{"compound": "GeNb2SiSb2", "space_group": "P-4m2", "method": "PET-OMat-S (machine-learned potential)", "remark": "without LO-TO splitting", "highest zone-center phonon [cm⁻¹]": 302}
{"compound": "cubic CaMgIn2", "space_group": "Fm-3m", "method": "TPSS", "computed band gap [eV]": 0.00}